Computed values

Formula  Space group  System  Functional  Remark  Result
3R-CuAlO2  -  temperature: 300  r2SCAN+U  -  average lattice thermal conductivity of the isotopically pure crystal at 300 K (BTE, r2SCAN+U) 58.66 W/mK; four-phonon scattering fraction for heat-carrying modes at 300 K from the Boltzmann transport equation with r2SCAN+U 10.6 %; phonon mean free path at 50% cumulative lattice thermal conductivity at 300 K (BTE, r2SCAN+U) 61.7 nm
Sr7Mn4O15  I4/mmm  -  r2SCAN+U  without scattering by spins  average lattice thermal conductivity of the isotopically pure crystal at 300 K (BTE, r2SCAN+U) 6.36 W/mK